Calculated properties

* orthorhombic magnesium niobium oxide MgNb2O4 (#58), temperature: 300: Boltzmann equation in PET-MAD, on a structure that the potential relaxed and DFT didn't share of the lattice thermal conductivity that is tunnelling between modes at 300 K by the Boltzmann equation in a learned potential 1 %, share of the heat-carrying phonons' scattering that is by four-phonon collisions at 300 K by the Boltzmann equation in a learned potential 3 %, free path beyond which half of the heat is carried at 300 K by the Boltzmann equation in a learned potential 42.6 nm
* tetragonal technetium aluminum silicide TcAlSi (#107): r2SCAN meta-GGA density 6.34 g/cm³, energy above competing phases 12 meV/atom, cohesive energy 5.51 eV/atom
* tetragonal lithium silver arsenide Li5AgAs2 (#122): a calculation of effective masses (r²SCAN on HSE06's structure, without spin-orbit coupling) hole mass in the lightest direction 0.41 mₑ, hole mass in the heaviest direction 0.43 mₑ, holes' distance to the next band at their edge 0.07 eV, electrons' least distance to the next band, among the states near their edge 0.00 eV, holes' least distance to the next band, among the states near their edge 0.01 eV, mean mass of the heavier carrier in r2SCAN 0.45 mₑ
* tetragonal intermetallic Au2TlPb3 (#115): isotropic Eliashberg theory in PBEsol superconducting temperature by isotropic Eliashberg theory 2.3 K
* cubic intermetallic ScCu2Tl (#225): isotropic Eliashberg theory in r²SCAN superconducting temperature by isotropic Eliashberg theory 0.0 K
* cubic Fe (#229), ISPIN = 1: r2SCAN meta-GGA formation energy 1.06 eV/atom
* orthorhombic Ir1 S1 Sb1 (#29): r²SCAN+rVV10 formation energy -0.60 eV/atom
* tetragonal sodium magnesium tin telluride Na2MgSnTe4 (#121): r²SCAN+rVV10 theoretical band gap 1.01 eV